DFT results

GGA-PBEsol predicts that FrOsF6 (R-3m) has a bulk modulus of 12 GPa.
HSE predicts that Rb5AuO2Te (P4/mmm) has a calculated smallest direct gap of 2.402 eV.